Calculated properties

AgScSe2 (space group P-3m1), carriers: holes
functional: PBEsol, with HSE06's band energies
μp along the axis of maximum hole mobility, from full matrix elements: 180 cm² V⁻¹ s⁻¹
basal-plane hole mobility (tetragonal, trigonal or hexagonal crystal): 180 cm² V⁻¹ s⁻¹
μh along c (tetragonal, trigonal or hexagonal): 100 cm² V⁻¹ s⁻¹
p-type weighted mobility μp(md*/m0)^(3/2): 29 cm² V⁻¹ s⁻¹
hole transport lifetime τtr: 29 fs
p-type Seebeck coefficient magnitude predicted by that model for 10¹⁸ carriers/cm³: 320 μV K⁻¹